Compound; Case; Functional; Remark; Result
Pca2₁ Hf0.5Zr0.5O2 with Lu on 12.5% and Nb on 12.5% of the cation sites; no applied stress, one quasirandom Hf12Zr12Lu4Nb4O64 supercell, lowest-energy route found for polarity inversion of 32 f.u., path unconstrained; r²SCAN+rVV10; -; "transition-state volume per cation 33.87 Å3; calculated energy gap (at the transition state) 3.60 eV"
the gas-phase reaction TiH(OEt)3 → Ti(OEt)2 + EtOH; -; r²SCAN-D4//PBE0-D3(BJ); "not checked against measurements; the saddle lies below the separated products; the program warned about an electronic state; the products need a change of spin"; ΔH‡_298K for a single step 246.2 kJ mol⁻¹
monatomic N adsorbed on the (100) face of germanium (2×1 reconstruction, one OH and one H per surface dimer, every OH along the same edge of the dimer row); 0.78/nm² coverage; r²SCAN+rVV10; "the gap nearly closes, so it's sensitive to the cell and method; at best metastable, as a reacted form is lower in r2SCAN+rVV10; a bond of the surface opens"; "surface deformation energy 0.99 eV; adsorbate-slab interaction energy, excluding deformation energies -4.47 eV; nonlocal dispersion contribution to the adsorption energy -0.08 eV; ΔZPE of adsorption 0.08 eV; maximum adsorbate vibrational wavenumber (harmonic approximation) 845 1/cm"
fcc Ir Σ3(112)[1-10] symmetrical tilt grain boundary with S solute; 0.72 nm² per solute atom; RPBE; the same calculation in r2SCAN missed its lab check; E_seg at the most favorable segregation site, relative to a substitutional site in bulk Ir (negative if bound) -1.05 eV
B–I pair (neutral atoms, isolated); lowest electronic state found, positive when I carries the partial positive charge; scalar-relativistic r²SCAN; -; "dipole moment with the atoms 1.1 Å apart 4.31 D; dipole moment with the atoms 1.2 Å apart 4.92 D; dipole moment with the atoms 1.3 Å apart 5.14 D; dipole moment with the atoms 1.4 Å apart 5.13 D; dipole moment with the atoms 1.5 Å apart 4.93 D; dipole moment with the atoms 1.6 Å apart 4.59 D"
H-covered Si(001)-2×1, strained by +1.5% in its plane; "reaction Ge2H6(g) + H* → GeH3* + GeH4(g) (exchange with a surface group; the molecule's Ge atom gives one of its own H atoms to the leaving group, and takes the surface's) at a surface Si atom, periodic surface cell, 2.44 nm²"; r²SCAN+rVV10; not checked against measurements; "activation barrier relative to the adsorbed state 1.63 eV; transition-state energy relative to the separated reactants 1.27 eV; reverse reaction barrier relative to the adsorbed product state 1.63 eV; overall energy barrier including desorption (largest rise from any state to a later one) 1.63 eV"
pseudomorphic Al/TiN(111) with a clean, Ti-terminated substrate; -; r²SCAN+rVV10; -; misfit strain ε_m of the film, referenced to its own fcc (111) (tensile positive) 5.9 %
Cl on O's site in amorphous In-Ga oxide (In:Ga = 3:1); -; HISS; "a learned potential made the glass; not checked against measurements; some sites trap no further electrons; some of its traps are shallow in r2SCAN, and may ionise in a larger cell"; standard deviation of the ε(+1/-1) transition level across defect sites 0.41 eV
O vacancy occupied by two H atoms in amorphous InGaZnO4 with a cooling rate of 270 K ps⁻¹; site average, E_F at the conduction-band edge, referenced to ½O2 and ½H2; HISS; "a learned potential made the glass; not checked against measurements"; "E_form, charge state +2 3.54 eV; E_form, charge state 0 3.84 eV"
ZrO2:Dy (Pca2₁, 18.8% cation-site substitution, 4.69% of O sites vacant for charge balance); stress-free, Zr26Dy6O61 SQS supercell, one configuration; r²SCAN+rVV10; "the polar phase is strongly distorted; a more distorted form of the stress-free polar phase is lower"; "mean static relative permittivity at constant strain 28.5; long-axis (a) static dielectric constant, strain-clamped 23.1; static dielectric constant along b at fixed strain 26.5; polar-axis (c) static dielectric constant, strain-clamped 36.0"
bcc W Σ3 (111)[1-10] symmetric tilt grain boundary containing O solute; 0.70 nm² per solute atom; DFT-PBEsol; the same calculation in r2SCAN missed its lab check; min E_seg vs. interstitial solute in bulk W (E_seg < 0: segregation favored) -3.15 eV
the aqueous oxidation of the Si-Si bond of SiH3-SiH3 (a cluster model of silicon) by peracetic acid with HF; 3 further explicit waters, etchant at 1 mol/L, its parts already together, one-step oxidation; ωB97M-V/SMD//B3LYP-D4; this method missed its lab check; "ΔG‡ at 25 °C (maximum rise in G from the reactants or any prior minimum) 120.9 kJ mol⁻¹; log10 of the reaction rate per bond in 1/s from the Eyring equation at 25 °C with the preassociated etchant complex at 1 M -8.4"